Calculated properties

magnesium cadmium zinc sulfide MgCdZnS3 (space group P3m1)
functional: PBEsol
elastic stiffness c13: 44.76 GPa
elastic stiffness c33: 113.3 GPa
elastic stiffness c44: 16.99 GPa
Poisson's ratio (Hill): 0.354
polycrystalline longitudinal sound velocity: 4.966 km/s
transverse wave speed cT in a polycrystalline solid: 2.358 km/s

CsBrI2 (space group R-3m)
functional: vdW-DF-cx
theoretical smallest valence-to-conduction band gap at the same k-point: 1.400 eV

BaAl2Zn2 (space group I4/mmm)
functional: rev-vdW-DF2
remark: without LO-TO splitting
maximum zone-center phonon frequency (no LO-TO splitting): 213 cm-1

CuBiOTe (space group P4/nmm), +1.5% uniaxial strain along [100], other dimensions held
functional: r2SCAN
remark: without LO-TO splitting
maximum zone-center phonon frequency (no LO-TO splitting): 366 cm-1

zirconium cobalt nickel silicide ZrCoNiSi2 (space group I-4m2), +1% [001] uniaxial strain
functional: PBEsol
remark: without LO-TO splitting
maximum zone-center phonon frequency (no LO-TO splitting): 495 cm-1

Zn3PBrI2 (space group Pm)
functional: r2SCAN
static dielectric constant: 9.0

Sr2Zn4AlInSi2 (space group C2)
functional: r2SCAN
V/N: 20.4 Å3/atom

BaPb2V6O18 (space group C2), +1.5% shear strain between [001] and [010]
functional: HSE06
remark: without LO-TO splitting
maximum zone-center phonon frequency (no LO-TO splitting): 1022 cm-1

Cd4SSe2Te (space group P4mm)
functional: HSE06
theoretical bandgap energy: 0.00 eV

intermetallic Sc8CoIr (space group P-1)
functional: PBEsol
V/N: 20.4 Å3/atom

MgIr2ZnGa2 (space group P-3m1)
functional: HSE06
B0: 156 GPa

cesium rubidium copper oxide CsRb3Cu2O4 (space group Amm2)
functional: SevenNet-l3i5 (machine-learned potential)
remark: without LO-TO splitting
maximum zone-center phonon frequency (no LO-TO splitting): 776 cm-1